hexagonal Ni<sub>6</sub>PSn<sub>2</sub> (P-62m) by MACE-MPA-0 (machine-learned potential) → shear modulus (VRH average) 25.91 GPa, Young's modulus (Voigt–Reuss–Hill average) 73.18 GPa, C<sub>11</sub> 188.6 GPa, C<sub>12</sub> 144.7 GPa, C<sub>13</sub> 121.3 GPa, C<sub>33</sub> 139.7 GPa
CoCuAl2 (P4/mmm) by MACE-MPA-0 (machine-learned potential) → shear modulus (VRH average) 70.93 GPa, Young's modulus (Voigt–Reuss–Hill average) 184.9 GPa, C<sub>11</sub> 219.5 GPa, C<sub>12</sub> 124.4 GPa, C<sub>13</sub> 131.0 GPa, C<sub>33</sub> 199.1 GPa